Computed values

alpha-quartz SiO2 (P3221), C on O's site next to interstitial H, charge 0, spin 1/2, about C1 symmetry by PBEsol on HSE06 geometries => spin population summed over all C atoms 0.75 electrons, spin population summed over all H atoms 0.07 electrons, spin population summed over all O atoms 0.14 electrons, spin population summed over all Si atoms 0.05 electrons
4H-SiC, Ni_{Si} center, at the h site of the Si sublattice in 4H, 0 charge state, total spin 1, near-Cs symmetry by r²SCAN on HSE06 geometries => spin population summed over all C atoms 0.75 electrons, spin population summed over all Ni atoms 1.09 electrons, spin population summed over all Si atoms 0.15 electrons
C (Fd-3m), Cl on C's site, charge -2, spin 1/2, about Cs symmetry by DFT-HSE06 => spin population summed over all C atoms 0.80 electrons, spin population summed over all Cl atoms 0.20 electrons
diamond cubic Si (Fd-3m), interstitial C next to interstitial F, charge 0, spin 1/2, about Cs symmetry by PBEsol on HSE06 geometries (remark: sensitive to the k-mesh) => spin population summed over all C atoms 0.32 electrons, spin population summed over all F atoms 0.00 electrons, spin population summed over all Si atoms 0.68 electrons
beta-Si3N4 (P63/m), C on N's site next to Ge on Si's site, charge 0, spin 1/2, on the N site with 3 Si at a mean 1.73 Å, about Cs symmetry by DFT-HSE06 => spin population summed over all C atoms 0.74 electrons, spin population summed over all Ge atoms 0.01 electrons, spin population summed over all N atoms 0.21 electrons, spin population summed over all Si atoms 0.04 electrons
monoclinic HfO2, C_{i} center, charge state -1, total spin 1/2, approximate point group C1 by DD-PBE0 on HSE06 geometries (remark: this charge is never the stable one) => spin population summed over all C atoms 0.59 electrons, spin population summed over all Hf atoms 0.10 electrons, spin population summed over all O atoms 0.30 electrons
HfZrO4 (Pc), C on O's site, polar orthorhombic phase, Hf and Zr in alternate (001) planes, charge +3, spin 1/2, on the O site with 2 Hf and 2 Zr at a mean 2.19 Å, about C1 symmetry by DFT-HSE06 => spin population summed over all C atoms 0.56 electrons, spin population summed over all Hf atoms 0.09 electrons, spin population summed over all O atoms 0.26 electrons, spin population summed over all Zr atoms 0.09 electrons